{"compound": "amorphous La2O3 with one added Cs atom", "system": "charge +1, Fermi level at mid-gap, mean over cells' lowest sites", "method": "PBEsol on r2SCAN geometries", "remark": "not checked against measurements; a learned potential made the glass; the glass settled further in some cells; this method may prefer other sites", "heat of solution relative to bulk Cs [eV]": -0.85, "solution energy with a gas-phase Cs atom as reference [eV]": -1.63}
{"compound": "W2C (tungsten hemicarbide)", "space_group": "P-31m", "system": "Sb at the W position (Sb_W), rich limits set by the pure elements or spontaneous vacancies, ignoring other compounds", "method": "PBEsol on r2SCAN geometries", "remark": "not checked against measurements", "solution energy of Sb under W-rich conditions, relative to bulk Sb [eV]": 4.31, "solution energy of Sb under C-rich conditions, relative to bulk Sb [eV]": 4.20}